Simulation summary

Formula; Space group; Method; Remark; Energy of mixing from Cs3Na3As2 and Rb3Na3As2 in the R-3m structure [meV/atom]
Na₃RbCs₂As₂; R3̄m; SevenNet-l3i5 (machine-learned potential); doubtful: the cell and its end members may not have kept one structure; 12.74